Computed values

[hybrid DFT (HSE06)] B1 MgS: magnetic moment = 0.00 μB per atom
[r2SCAN+rVV10] half-Heusler LiMgAs: magnetic moment = 0.00 μB per atom